Computed values

Task: estimate the LAK on r2SCAN geometries result for a Ga atom (with a share of the trapped electrons; neighbours O at 1.89, 1.89 and 2.02 Å; nearest metal Zn at 2.38 Å; 1.96 Å from the defect) at an O vacancy (charge 0; the missing O was bonded to 1 In, 1 Ga and 2 Zn; nearest metals Zn at 1.5 Å, Ga at 2.0 Å, Zn at 2.3 Å, In at 2.9 Å and Ga at 3.3 Å) in InGaZnO₄ in the amorphous state (remark: such values missed their lab check; a learned potential made the glass; the sign means little, as η is near 1).
Answer: ⁷¹Ga quadrupolar coupling constant C_Q -28.9 MHz and EFG asymmetry parameter η 0.94

Task: estimate the r²SCAN result for a Ga atom (bonded to 4 O at 1.80 to 1.89 Å) (the higher in coupling of 2 such) in Ga₂O₃ in the amorphous state (defect-free, quenched sample 3) (remark: such values missed their lab check; a learned potential made the glass).
Answer: ⁷¹Ga quadrupolar coupling constant C_Q 23.8 MHz and EFG asymmetry parameter η 0.59